Simulation summary

* Cu2InAlTe4 (space group I-4): HSE volume per atom 29.1 Å³ per atom
* orthorhombic lanthanum niobium oxide LaNb3O9 (space group #51): GGA-PBEsol formation energy -2.93 eV/atom
* cubic TiNb15Co16Ge12Si4 (space group #217): r²SCAN bulk modulus B0 196 GPa
* K8Zn11GeS16 (space group C2): r²SCAN formation energy -1.09 eV/atom